{"formula": "Si(100)-(2×1), with one OH and one H on each dimer, and every OH on the same side of the row", "case": "band of the symmetric C-H stretch of CH3 bonded to N (3 modes per cell) at the reacting site after the step O-H* + Hf(NEtMe)4 → O-Hf(NEtMe)3* + HNEtMe, 1.2 nm² cell", "xc": "DFT-PBEsol", "remark": "the product may have lower forms", "ω_harm (intensity-weighted mean) [cm^-1]": 2869}
{"formula": "amorphous In-Ga-Zn-O (In:Ga:Zn = 5:1:6)", "case": "O atom (of a hydroxyl; neighbours Zn at 2.12 Å (which has 4 O), Zn at 2.18 Å (4 O), In at 2.22 Å (5 O); H at 0.972 Å; 0.97 Å from the defect) at interstitial H (charge +1; as a hydroxyl; nearest metals Zn at 2.5 Å, Zn at 2.6 Å, In at 2.7 Å, In at 3.0 Å and Zn at 3.3 Å)", "xc": "r²SCAN with a full core hole", "remark": "such values missed their lab check; a learned potential made the glass", "oxygen K-edge absorption threshold shift ΔE relative to the same atom in the absence of the defect [eV]": 1.73, "O K-edge XAS centroid shift vs. the same atom in the defect-free structure [eV]": 0.62}
{"formula": "loss of O⁻ from SO₂I₂ on gas-phase electron attachment to leave neutral SOI₂", "xc": "r²SCAN-D4//ωB97X-D3(BJ)", "remark": "not checked against measurements", "thermochemical threshold at 0 K [eV]": 2.58}
{"formula": "amorphous In-Ga-Zn-O (In:Ga:Zn = 1:3:2)", "case": "O atom (of a hydroxyl; neighbours Ga at 1.97 Å (which has 4 O), Zn at 2.00 Å (4 O), Zn at 2.08 Å (4 O); H at 1.013 Å; 1.01 Å from the defect) at interstitial H (charge +1; as a hydroxyl; nearest metals Ga at 2.5 Å, Zn at 2.6 Å, Zn at 2.6 Å, Zn at 2.7 Å and Zn at 2.7 Å), 1 eV broadening, energy scale calibrated to ZnO's measured peak", "xc": "r²SCAN with half a core hole", "remark": "such values missed their lab check; a learned potential made the glass", "onset energy of the oxygen K-edge NEXAFS spectrum at the 0.25 Mb level [eV]": 534.13, "intensity-weighted mean energy of the O K-edge absorption (528–548 eV) [eV]": 540.46, "energy position of peak 1 of 3 in the O K-edge X-ray absorption near-edge structure [eV]": 536.3, "energy of the 2nd of 3 peaks in the O K-edge XANES [eV]": 541.1, "oxygen K-edge NEXAFS peak position (3rd peak out of 3) [eV]": 545.0}
{"formula": "amorphous In-Ga-O with In:Ga = 2:1", "case": "In atom (neighbours O at 2.06, 2.12, 2.16, 2.19 and 2.20 Å; nearest metal Ga at 2.90 Å; 4.35 Å from the defect) at an O vacancy (charge +1; the missing O was bonded to 2 In and 1 Ga; nearest metals Ga at 1.8 Å, In at 2.2 Å, In at 2.6 Å, In at 3.2 Å and In at 3.4 Å)", "xc": "LAK on r²SCAN geometries", "remark": "not checked against measurements; a learned potential made the glass; it may ionize in a larger cell; the isotropic part lacks core polarization; this form is never the stable one in HSE06", "¹¹⁵In Fermi contact hyperfine coupling [MHz]": 119, "principal hyperfine parameter A_ii of ¹¹⁵In (smallest in magnitude) [MHz]": 116, "¹¹⁵In HFCC (intermediate-magnitude principal component) [MHz]": 116, "strongest principal hyperfine coupling to the indium-115 nucleus [MHz]": 124}
{"formula": "TiO₂ anatase", "case": "(001) film at -0.5% biaxial strain, space group I41/amd", "xc": "r²SCAN+rVV10", "remark": "not checked against measurements", "normalised weight w_O at the valence band edge": 0.98, "titanium character of the conduction-band-edge states": 0.98}
{"formula": "(0001) surface of β-Si₃N₄ with NH₂ and NH coverages of 6.0 and 6.0 nm⁻²", "case": "N atom (in C10H24MoN3; bonded to 2 C and Mo) of the adsorbed product of the step N-H* + Mo(NtBu)2(NMe2)2 → N-Mo(NtBu)2(NMe2)* + HNMe2, coverage 0.67 per nm²", "xc": "r²SCAN ΔSCF on r²SCAN+rVV10 geometries", "remark": "not checked against measurements; the product may have lower forms", "core-level N 1s binding-energy shift (relative to N bonded to 2 C and Mo in gaseous Mo(NtBu)2(NMe2)2) [eV]": -0.75, "initial-state part of the N 1s shift (relative to N bonded to 2 C and Mo in gaseous Mo(NtBu)2(NMe2)2) [eV]": 0.06, "final-state (screening) part of the N 1s shift (relative to N bonded to 2 C and Mo in gaseous Mo(NtBu)2(NMe2)2) [eV]": -0.81}
{"formula": "the gas-phase dissociative ionization e⁻ + CoCp(CO)(NH3) → CoCp(NH3) + CO⁺ + 2 e⁻", "xc": "PBE0-D3(BJ)//ωB97X-D3(BJ)", "remark": "not checked against measurements; the double hybrid and the other functionals disagree; a ground state's spin is unsure", "thermochemical threshold at 0 K [eV]": 15.29}
{"formula": "[MoO₂(C₃H₂O₄)(OH)(H₂O)]⁻ = [MoO₃(C₃H₂O₄)(H₂O)]²⁻ + H⁺ (aqueous)", "case": "ligand, in any protonation state: malonate", "xc": "PBE0-D3(BJ)/SMD//B3LYP-D4 with no outer waters and a literature proton hydration energy", "remark": "the same calculation in ωB97M-V/SMD missed its lab check; the method's mean absolute error on like measurements is 4.1 log units", "acid dissociation constant (pKa) at 25 °C": 7.5}
{"formula": "amorphous In-Ga-Zn oxide (In:Ga:Zn = 10:1:1)", "case": "In atom (neighbours O at 2.10, 2.11, 2.15, 2.27 and 2.34 Å; H at 1.89 Å; nearest metal Zn at 2.93 Å; 1.89 Å from the defect) at interstitial H (charge -1; as H on metal; nearest metals In at 1.9 Å, In at 1.9 Å, In at 2.4 Å, Zn at 2.7 Å and In at 3.0 Å)", "xc": "HSE06 on r²SCAN geometries", "remark": "such values missed their lab check, which had only other elements; a learned potential made the glass; usually not the lowest form at this charge", "¹¹⁵In quadrupolar coupling constant C_Q [MHz]": 279, "quadrupolar asymmetry parameter η_Q": 0.34}
{"formula": "baddeleyite (O₂Zr)", "case": "mercury at the zirconium position (HgZr), net spin 0 μB at charge 0 and 1 μB at charge -1, in a metastable form at charge -1", "xc": "DFT-HSE06", "remark": "one charge is never the lowest (negative U); such barriers missed their lab check, and real ones can be far lower", "height of the crossing point above the initial-state minimum in the configuration coordinate diagram, electron capture at q = 0 [eV]": 0.00, "Marcus activation energy for electron capture by the defect in charge state 0 [eV]": 0.00}
{"formula": "amorphous Al₂O₃ film surface with an areal OH density of 7.2/nm²", "case": "reaction O-H* + MoOF4 → O-MoOF3* + HF at a full inhibitor layer of (dimethylamino)trimethylsilane (bound by SiMe3(NMe2) + H* → SiC3H9* + C2H7N; 2.7 per nm²), less one molecule per cell,, 1.11 nm² cell, gas at 10 Pa", "xc": "transition-state theory on optB88-vdW//r²SCAN+rVV10", "remark": "not checked against measurements; one patch of a glass that a learned potential made; the slab has a lower form; with estimated vibrations", "Arrhenius E_a of the reaction from the adsorbed state at 400 °C [eV]": 0.71, "log10[k(400 °C)/s⁻¹] for the adsorbed precursor state reacting": 8.0, "lg(k_rev/s⁻¹), T = 400 °C": 3.1, "E_a for desorption of the gaseous product (Arrhenius, 400 °C) [eV]": 0.89, "log10 k in s⁻¹ for the product desorption step at 400 °C": 7.5, "lg of the reactive collision probability at the surface at 400 °C": 0.0}
{"formula": "M-phase (P21/c) HfO₂ (111) film with 8 layers of metal ions and vacuum on both sides", "case": "with 4 H2O taken up on each face per 49 Å² cell", "xc": "one-shot HSE06 on r²SCAN+rVV10 orbitals and geometries", "remark": "the same calculation in r2SCAN+rVV10 missed its lab check", "surface energy (mean of both faces, relative to the crystal and free H2O at 0 K) [J/m2]": -0.07, "adsorption energy per H₂O relative to the bare film (negative if favorable) [eV]": -1.074}
{"formula": "low-density a-InGaZnO₄ (ρ = 5.24 g/cm³)", "case": "In atom (bonded to 6 O; 2.73 Å from the defect) at interstitial H (charge -1; as a hydroxyl; nearest metals Zn at 2.7 Å, In at 2.7 Å, Ga at 3.0 Å, Ga at 3.1 Å and In at 3.2 Å)", "xc": "DFT-r2SCAN", "remark": "not checked against measurements; a learned potential made the glass; metals trap two of the electrons, and in HSE06 such forms are almost never as stable as charge +1; includes a lasting rearrangement of the glass; without the cell's charged background, about 0.2 eV higher per unit of positive charge; with the core hole its sign may differ", "initial-state In 1s binding energy relative to the average for indium in the defect-free film [eV]": -0.11, "change in the atom's initial-state In 1s binding energy on introducing the defect [eV]": -0.21}
{"formula": "the reaction CH3CH(CH3)O* → CH3C(CH3)O* + H* on W(110)", "xc": "harmonic transition-state theory on RPBE//rev-vdW-DF2", "log10(k_f/s⁻¹) at 200 °C": 3.9, "log10(k_f/s⁻¹) at 300 °C": 5.5, "log10(k_f/s⁻¹) at 400 °C": 6.6, "log10 of the site-normalized backward rate constant in s⁻¹ at unit coverages, 300 °C": 4.8}
{"formula": "Si0.5Ge0.5(100)-(2×1), with one Cl on each dimer atom", "case": "etch step (*Ge)(*Si)GeCl2 + Cl2(g) → (*Si)GeCl3 + *GeCl (Cl2 breaking the Ge-Ge back bond; once the site has reacted with 1 Cl2), at the Ge that starts bonded to Cl at 2.18, Cl at 2.27, Si at 2.44 and Ge at 2.52 Å, whose 2.52 Å bond breaks, 1.22 nm² cell", "xc": "r²SCAN+rVV10", "remark": "includes the strain of a crowded layer; its k-points omit Γ, so the gap may be too wide; one random arrangement of the alloy", "slab valence band maximum (VBM) including surface states, relative to vacuum, before reaction [eV]": -6.29, "lowest unoccupied level of the slab relative to the vacuum level before reaction [eV]": -4.86}
{"formula": "cell of 16 MgO formula units in the NaCl structure with 1 Be substituting for Mg", "case": "(001) film at +1% biaxial strain, space group Cm", "xc": "DFT (LDA)", "remark": "not checked against measurements", "total-energy difference (strained minus stress-free cell) [meV per formula unit]": 3.5, "⟨σ_∥⟩ (tension positive) [GPa]": 3.1}
{"formula": "gaseous BF3(thf)", "case": "name: trifluoro(tetrahydrofuran)boron", "xc": "binary-encounter-Bethe (BEB) theory on Hartree-Fock orbitals with an ωB97M-V threshold", "remark": "not checked against measurements", "total electron-impact ionization cross section Q_ion(12 eV) [Å²]": 0.0284, "total electron-impact ionization cross section Q_ion(15 eV) [Å²]": 0.363, "total electron-impact ionization cross section Q_ion(20 eV) [Å²]": 2.33, "total electron-impact ionization cross section Q_ion(30 eV) [Å²]": 6.94, "total electron-impact ionization cross section Q_ion(50 eV) [Å²]": 11.9, "total electron-impact ionization cross section Q_ion(70 eV) [Å²]": 13.7}
{"formula": "Ba₂Ge₄Ir₄Mg", "sg": "Cmcm", "case": "r2SCAN structure, axes b < a < c", "xc": "DFT-PBEsol", "product of bulk resistivity and electron mean free path for current along a, with constant mean free path [×10⁻¹⁶ Ω m²]": 25.4, "product of bulk resistivity and electron mean free path for current along b, with constant mean free path [×10⁻¹⁶ Ω m²]": 150, "ρ₀λ product along c (constant mean free path approximation) [×10⁻¹⁶ Ω m²]": 23.3, "ratio λ/⟨σ⟩ of mean free path to direction-averaged conductivity (constant λ) [×10⁻¹⁶ Ω m²]": 33.7}
{"formula": "Al", "sg": "Fm-3m", "case": "interstitial He at the 1/2⟨110⟩ 60° dislocation, Burgers vector 1/2⟨110⟩, line along ⟨110⟩, glide plane (111), one defect per 8.5 Å of line", "xc": "DFT-PBEsol", "remark": "the same calculation in r2SCAN missed its lab check", "binding energy to the dislocation (positive = attractive) [eV]": 1.09}
{"formula": "GaN (wurtzite), Sr content 4.17% and Si content 4.17% of cation sites", "case": "stress-free, one quasi-random Ga44Sr2Si2N48 cell", "xc": "DFT-r2SCAN", "remark": "not checked against measurements", "open-circuit LA velocity along c, v_L^D [km s⁻¹]": 7.93}
{"formula": "gas-phase dissociative ionization e⁻ + SiF(OMe)2 → Si(OMe)2 + F⁺ + 2 e⁻", "xc": "CCSD(T)//ωB97X-D3(BJ)", "remark": "not checked against measurements", "thermochemical threshold at 0 K [eV]": 21.84}
{"formula": "F on O's site in amorphous In-Ga-Zn oxide (In:Ga:Zn = 4:1:1)", "case": "charge +1, as a fluoride ion, with F bonded to In at 2.15 Å, In at 2.26 Å, In at 2.52 Å", "xc": "DFT-r2SCAN", "remark": "a learned potential made the glass", "highest harmonic vibrational frequency of the defect atoms (host fixed) [cm^-1]": 361, "net atomic charge of that F from Bader analysis [e]": -0.80}
{"formula": "amorphous In-Ga-Zn-O (In:Ga:Zn = 1:3:6)", "case": "O atom (bonded to 1 In, 1 Ga and 2 Zn at 1.85 to 2.24 Å), defect-free, quenched sample 2", "xc": "r²SCAN with semicore states", "remark": "such values missed their lab check; a learned potential made the glass", "¹⁷O quadrupole coupling constant (C_Q) [MHz]": -2.08}